cubic tungsten nitride (WN) (F-43m) by PBEsol+SOC (remark: doubtful: it includes the strain energy of another functional's geometry) => heat of formation 0.1 eV per atom [expt.: WN (phase not stated): formation enthalpy -24 kJ/mol, or -0.124 eV/atom]
rhombohedral LuAgSeTe (R3m) by RPBE (remark: doubtful: it includes the strain energy of another functional's geometry) => heat of formation -0.9 eV per atom
hexagonal ordered Hf<sub>0.5</sub>Ti<sub>0.5</sub>N (P-6m2) by PET-OMat-S (machine-learned potential) => heat of formation -1.4 eV per atom
rhombohedral strontium aluminum zirconium oxide (SrAl<sub>2</sub>ZrO<sub>6</sub>) (R32) by PBE => heat of formation -3.0 eV per atom
trigonal ordered Sc<sub>0.5</sub>Al<sub>0.5</sub>N (P-3m1) by PBEsol (remark: doubtful: it includes the strain energy of another functional's geometry) => heat of formation -1.7 eV per atom
CoMgCr4O8 (F-43m) by PBEsol (remark: not the ground state) => heat of formation -1.9 eV per atom
trigonal Mg<sub>3</sub>Si<sub>2</sub>GeSb<sub>6</sub> (P31m) by MACE-MPA-0 (machine-learned potential) => heat of formation 0.0 eV per atom
AlB5P6 (P-6m2) by PET-OMAD-S+D3(BJ) (machine-learned potential) => heat of formation 0.4 eV per atom
Sr2RuPbO6 (I4/m) by PBEsol => heat of formation -1.8 eV per atom
orthorhombic PbSnSTe (Pmmn) by LDA (remark: doubtful: it includes the strain energy of another functional's geometry) => heat of formation -0.4 eV per atom
Sc4AlN5 (R-3m) by optB88-vdW (remark: doubtful: it includes the strain energy of another functional's geometry) => heat of formation -2.2 eV per atom
monoclinic TaNb<sub>3</sub>As<sub>2</sub>P<sub>2</sub> (Cm) by PET-OMat-S (machine-learned potential) => heat of formation -0.8 eV per atom
GaAl2P3 (P3m1) by PBE (remark: doubtful: it includes the strain energy of another functional's geometry) => heat of formation -0.6 eV per atom
orthorhombic BaCrSTe (Pmm2) by PET-OMat-S (machine-learned potential) => heat of formation -1.0 eV per atom
trigonal ordered ZnS<sub>0.5</sub>Se<sub>0.5</sub> (P3m1) by PBEsol => heat of formation -0.7 eV per atom
rhombohedral Ti-Al compound TiAl<sub>4</sub> (R-3m) by SevenNet-0 (machine-learned potential) => heat of formation -0.1 eV per atom
cubic lead niobium zirconium oxide (Pb<sub>2</sub>NbZrO<sub>6</sub>) (Fm-3m) by r2SCAN+rVV10 => heat of formation -2.5 eV per atom
trigonal copper gallium scandium oxide (Cu<sub>2</sub>GaScO<sub>4</sub>) (P-3m1) by MACE-MPA-0 (machine-learned potential) => heat of formation -2.0 eV per atom
SnPbSi (Cm) by PET-OMat-S (machine-learned potential) => heat of formation 0.2 eV per atom
orthorhombic GaAlAsBi (I2<sub>1</sub>2<sub>1</sub>2<sub>1</sub>) by MS2 => heat of formation -0.2 eV per atom
monoclinic potassium tantalum niobium oxide (K<sub>2</sub>TaNbO<sub>6</sub>) (Pm) by MACE-MPA-0+D3(BJ) (machine-learned potential) => heat of formation -2.8 eV per atom
orthorhombic vanadium iridium tantalum oxide (VIr<sub>2</sub>TaO<sub>8</sub>) (Cmm2) by LDA (remark: doubtful: it includes the strain energy of another functional's geometry) => heat of formation -2.1 eV per atom
orthorhombic Ni<sub>6</sub>Li<sub>6</sub>Zn<sub>2</sub>SnGe (Fmm2) by PET-OMat-S (machine-learned potential) => heat of formation -0.2 eV per atom
orthorhombic K<sub>3</sub>B<sub>2</sub>Ta<sub>2</sub>NbO<sub>12</sub> (Amm2) by PBEsol => heat of formation -2.7 eV per atom